Calculated properties

Within r2SCAN-D4/SMD//B3LYP-D4, acid hydrolysis of the Si–N bond in the silicon nitride cluster model SiF₃-N(SiH₃)₂ by H₃O⁺ in aqueous solution (2 further explicit waters, etchant at 1 mol/L, associative path) (remark: this method missed its lab check; the change with temperature is unreliable; ωB97M-V's Si-N barriers are far below those from measured etch rates) is found to have a log10 of the reaction rate per bond in 1/s from the Eyring equation at 80 °C with 1 M etchant of 1.0 and a log10 of the reaction rate per bond in 1/s from the Eyring equation at 160 °C with 1 M etchant of 1.4.

Be+Zr co-substituted AlN in the zinc blende structure (cation site fractions: Be 4.17%, Zr 4.17%) (stress-free, one quasi-random Al44Be2Zr2N48 cell) was studied in r2SCAN (remark: not checked against measurements), where its energy referenced to the wurtzite polymorph equals 62.8 meV per formula unit.

Within G0W0@ωB97X-D3(BJ)//ωB97X-D3(BJ), gaseous Zn(CF3)2 (name: bis(trifluoromethyl)zinc) (remark: not checked against measurements) is found to have an ionisation energy of occupied level 8, counted from the highest, degenerate levels grouped of 19.2 eV, an ionisation energy of occupied level 9, counted from the highest, degenerate levels grouped of 19.2 eV, an ionisation energy of occupied level 10, counted from the highest, degenerate levels grouped of 19.9 eV, an ionisation energy of occupied level 11, counted from the highest, degenerate levels grouped of 20.1 eV, an ionisation energy of occupied level 12, counted from the highest, degenerate levels grouped of 20.1 eV and an ionisation energy of occupied level 13, counted from the highest, degenerate levels grouped of 23.3 eV.

An O atom (bonded to O and 2 Hf of the surface) of adsorbed atomic O on fluorinated monoclinic HfO2(001), with 7.6 bridging F per nm² (coverage 0.95 per nm²) was studied in r2SCAN ΔSCF on r2SCAN+rVV10 geometries (remark: not checked against measurements; one of several forms of this termination; the surface is metastable, as it has a lower form; less sure, as electrons probably drifted into a level that the hole pulls down), where its EB(O 1s) − EB(O 1s of O bonded to 2 H in gas-phase H₂O) equals -1.65 eV and its final-state relaxation contribution to the O 1s chemical shift from oxygen bonded to 2 hydrogen atoms in the free H₂O molecule equals -3.90 eV.

Within rev-vdW-DF2, an atomic O adlayer on the Si/Ti-terminated TiSi(210) surface (axes b < c < a, 5.1 O atoms/nm²) (remark: this method missed its lab check on pure metals) is found to have a mean adsorption energy per O atom, O taken from gaseous H₂O minus H₂, negative if exothermic of -1.56 eV.

Within HSE06 on r2SCAN geometries, an O atom (bonded to 2 Ga and 2 Zn; 3.28 Å from the defect) at interstitial H (charge +1; as a hydroxyl; nearest metals Ga at 2.4 Å, Zn at 2.5 Å, Ga at 2.5 Å, Ga at 2.6 Å and Zn at 3.3 Å) in amorphous gallium-zinc oxide (2:1 Ga:Zn) (remark: such values missed their lab check; a learned potential made the glass) is found to have a NQCC C_Q for ¹⁷O of -4.12 MHz.

Within HSE06, interstitial Zn in 2H-MoS2 in P63/mmc (remark: a lower state may be missing; this method missed its lab check) is found to have a transition level ε(+2/+1) measured down from the CBM of 0.78 eV and a donor ionization energy (+1/0) of 0.46 eV.

The reaction H(g) → H(surface) on initially bare Nb(110), after adsorbing 19.6 H per nm² (0.92 nm² cell) was studied in RPBE//r2SCAN+rVV10 (remark: r2SCAN+rVV10 missed its lab check), where its mean energy change of the reaction on going from zero to this coverage equals -2.92 eV.